DFT results

r2SCAN+rVV10 with HSE06 band edges run on film of Pd(100) on Cu2ZnGeSe4(001) (remark: this method failed a lab check: a barrier's change between two metals on one substrate) finished: electron injection barrier = 0.174 eV, hole injection barrier = 0.621 eV